{"formula": "Sc5HfN4", "sg": "C2/m", "case": "(100) face, 20.2 Å slab", "xc": "PBEsol", "average DOS within approximately ±0.2 eV of the Fermi level [states/eV per atom]": 0.447}
{"formula": "Ti2Rh", "sg": "I4/mmm", "case": "Mg substituting for Rh (Mg(Rh)), substituted fraction x = 1/9", "xc": "PBEsol", "average DOS within approximately ±0.4 eV of the Fermi level [states/eV per atom]": 0.671}
{"formula": "TaMo6", "sg": "R-3m", "case": "(0001) face, 12.7 Å slab", "xc": "PET-MAD-S 1.6 (machine-learned potential)", "surface energy σ [J/m²]": 3.4}
{"formula": "HfBi2", "sg": "P4/nmm", "xc": "HSE06", "remark": "doubtful", "average DOS within approximately ±0.4 eV of the Fermi level [states/eV per atom]": 0.294}
{"formula": "Cs2BaSn2Te4", "sg": "C2/m", "case": "neutral H in an interstitial position (H(i)), 27-atom supercell, referenced to the pure elements", "xc": "r2SCAN+rVV10", "E_form [eV]": 1.1}
{"formula": "Sc4Ru7Ge6", "sg": "Im-3m", "case": "Si substituting for Ge (Si(Ge)), substituted fraction x = 1/12", "xc": "r2SCAN+SOC", "ΔE_sub [eV]": -0.4}
{"formula": "Ba2IrO6", "sg": "P6_3mc", "xc": "r2SCAN", "average DOS within approximately ±0.4 eV of the Fermi level [states/eV per atom]": 0.618}
{"formula": "MgSc2Pd4Sn", "sg": "R-3m", "case": "(11-20) face, 11.4 Å slab", "xc": "PBEsol", "average DOS within approximately ±0.2 eV of the Fermi level [states/eV per atom]": 0.516}
{"formula": "Ruddlesden-Popper Ba2ZrO4", "sg": "I4/mmm", "case": "Sc substituting for Ba, 1 in 10", "xc": "PET-OMat-S (machine-learned potential)", "ΔE_sub [eV]": 0.3}
{"formula": "CsK2Cu3Sb2", "sg": "R-3m", "case": "neutral vacancy on the Sb sublattice (V(Sb)), 32-atom supercell", "xc": "HSE06", "calculated maximum gap around the Fermi energy [eV]": 1.197, "calculated energy gap between occupied and unoccupied states [eV]": 0.000, "highest spin magnetic moment among all atomic sites [μB]": 0.028}
{"formula": "CeIrSb", "sg": "Pnma", "case": "(010) face, 9.1 Å slab", "xc": "r2SCAN+SOC", "remark": "doubtful: it includes the strain energy of another functional's geometry", "surface energy σ [J/m²]": 1.1}
{"formula": "BaLa2RuO6", "sg": "R-3", "case": "Lu substituting for La (Lu(La)), substituted fraction x = 1/8", "xc": "r2SCAN", "remark": "doubtful: it includes the strain energy of another functional's geometry", "ΔE_sub [eV]": 0.1}
{"formula": "CdHg2S2Se", "sg": "Cmc2_1", "case": "(010) face, 3.6 Å slab", "xc": "r2SCAN", "surface energy σ [J/m²]": 0.2}
{"formula": "NbPt2Pd6", "sg": "C2/m", "case": "(001) face, 11.8 Å slab", "xc": "r2SCAN", "average nearest-neighbor distance ⟨d_NN⟩ [Å]": 2.715, "geometric slab thickness excluding atomic radii [Å]": 9.774, "smallest interatomic separation [Å]": 2.684}
{"formula": "Co4CuAl5", "sg": "P4/mmm", "case": "(101) face, 11.1 Å slab", "xc": "r2SCAN", "net magnetic moment μ [μB/atom]": 0.3}
{"formula": "CoCrS2Br2", "sg": "P2_1/m", "xc": "rev-vdW-DF2", "min. optical phonon freq. at Γ (imag. as negative) [cm-1]": 55.84}
{"formula": "CsTlTe", "sg": "P3m1", "case": "(11-20) face, 7.5 Å slab", "xc": "r2SCAN", "E_vac − E_CBM [eV]": 2.1}
{"formula": "AlB2-type TiB2", "sg": "P6/mmm", "case": "Zn substituting for Ti, 1 in 8", "xc": "HSE06", "average DOS within approximately ±0.4 eV of the Fermi level [states/eV per atom]": 0.129}
{"formula": "Al2B4N5P", "sg": "R3", "case": "2D sheet, number of layers: 2", "xc": "HSE12s", "calculated minimum direct band gap [eV]": 2.079}
{"formula": "Mn2ReCdGe2", "sg": "Cccm", "xc": "HISS", "cell volume per atom [Å³/atom]": 19}
{"formula": "RhPt5", "sg": "Cmmm", "case": "(100) face, 7.8 Å slab", "xc": "r2SCAN", "average DOS within approximately ±0.2 eV of the Fermi level [states/eV per atom]": 1.612}
{"formula": "ordered ZrPdAgIn0.5Al0.5", "sg": "P-4m2", "case": "neutral vacancy on the Ag sublattice (V(Ag)), 32-atom supercell", "xc": "r2SCAN", "average DOS within approximately ±0.4 eV of the Fermi level [states/eV per atom]": 0.443}
{"formula": "ScRhIn5", "sg": "P4/mmm", "xc": "HISS", "average DOS within approximately ±0.4 eV of the Fermi level [states/eV per atom]": 0.264}
{"formula": "In2Al5GeSb6", "sg": "P1", "case": "close dopant pair", "xc": "HSE06", "remark": "doubtful: it includes the strain energy of another functional's geometry", "pair interaction energy (negative = attractive) [eV]": 0.089}